According to r2SCAN, AgCd2GaS4 [I-42m] has a lattice constant a of 5.829 Å and a lattice constant c of 11.03 Å.